Q: What does r2SCAN+rVV10 give for the (101) surface of rutile (P42/mnm) GeO2 (with water at a chemical potential of -1.5 eV from a free molecule's energy at 0 K, lowest termination found) (remark: not checked against measurements)?
A: The H2O surface density is 4.3 H2O per nm².

Q: What does r2SCAN+rVV10 give for the (0001) surface of wurtzite (P63mc) ZnO (with water at a chemical potential of -1.5 eV from a free molecule's energy at 0 K, lowest termination found, mean of both sides, with OH⁻ added on the polarization's positive face and H⁺ added on its negative one) (remark: not checked against measurements)?
A: The H2O surface density is 2.8 H2O per nm².